| compound | system | functional | remark | min. O-Hf bond distance [angstrom] | O-Hf bond length (max) [angstrom] | O–Zr bond length to the adsorbate [angstrom] |
|---|---|---|---|---|---|---|
| clean m-HfO2(-111) | surface O atom (bonded to 2 Hf, and to Zr of the adsorbate; level with the adsorbate-free surface's top heavy atom) beside the adsorbed product of the step Zr(NMe2)4 → Zr(NMe2)3* + NMe2*, coverage 0.76 × 10¹⁴ cm⁻² | r²SCAN+rVV10 | the product may have lower forms | 2.08 | 2.21 | 1.98 |